Computed values

Within GFN1-xTB (tight binding), trigonal PbGe11 (P3m1) is found to have a N(E) within ~0.4 eV of EF of 0.130 states/eV per atom.
Within r2SCAN, tetragonal Fe6PtSi (P4/mmm) is found to have a N(E) within ~0.4 eV of EF of 0.677 states/eV per atom, a spin polarization near EF of -52.13 % and a maximum local spin moment of 2.955 μ_B.
Within r2SCAN, Sn_P (site 5 of 6) in monoclinic In4Ga3P6As (Cm) (1 in 12) is found to have a length of lattice vector a of 18.02 Å, a b lattice parameter of 4.061 Å, a c lattice constant of 10.04 Å, a mean dopant-site bond length (CN = 4) of 2.676 Å and a change in average atomic volume of 2.503 %.
Within PBE+D3(BJ), a 2D sheet of monoclinic In6Te2Se3S (Cm) (1 layer) is found to have an E_vac − E_CBM of 4.23 eV.
Within LDA, a (10-11) surface slab of Te (about 10 Å thick, with S for the outermost Te) is found to have a calculated band gap of 0.27 eV.
Within PBEsol, a (110) slab of Al (12.8 Å film) (remark: doubtful) is found to have a N(E) within ~0.2 eV of EF of 0.433 states/eV per atom.
cubic Sc6In2CN (Fm-3m) was studied in LDA, where its volume equals 17.2 A^3/atom.
Within PBE, orthorhombic PdNiAg2 (Pmmm) is found to have an aggregate shear-wave velocity VS of 1.911 km/s and a Debye temperature from elastic constants of 257.6 K.
A 2D sheet of rhombohedral CdHgPCl (R3m) (1 layer) was studied in PET-MAD-S 1.6+D3(BJ) (machine-learned potential), where its E_form equals -0.31 eV/atom.
Within rev-vdW-DF2, a 2D sheet of hexagonal BN (P-6m2) (4 layers) is found to have a cleaving energy of 0.39 J m-2.
A (11-20) slab of rhombohedral MnZn4Se5 (R3m) (8.2 Å film) was studied in PBE, where its total magnetic moment per atom equals 0.50 μ_B/atom.
Within r2SCAN, Sn_As (3-fold site) in hexagonal ReFeAs (P-62m) (1 in 9) is found to have a N(E) within ~0.4 eV of EF of 0.767 states/eV per atom, a spin polarization near EF of -17.26 %, a net μ_spin per cell of 9.854 μ_B and a maximum local spin moment of 1.749 μ_B.